DFT results

| compound | system | functional | remark | core-level Zn 2p binding-energy shift (relative to its element's mean in the defect-free film) [eV] |
|---|---|---|---|---|
| a-InGaZnO4 model prepared by cooling at 270 K/ps | Zn atom (with a share of the trapped electrons; neighbours O at 1.90, 1.97 and 2.48 Å; nearest metal Zn at 2.68 Å; 1.4 Å from the defect) at an O vacancy (charge 0; the missing O was bonded to 1 In and 2 Zn; nearest metals Zn at 1.4 Å, In at 1.7 Å, Zn at 1.8 Å, In at 3.2 Å and Zn at 3.5 Å) | r²SCAN ΔSCF | not checked against measurements; a learned potential made the glass; the structure isn't a minimum in HSE06 | 0.46 |